First-principles data

LiScAlBiO6 (R3) by LDA (remark: doubtful: it includes the strain energy of another functional's geometry) => formation energy referenced to the R3 phases of LiSc2BiO6 and LiAl2BiO6 17.96 meV per atom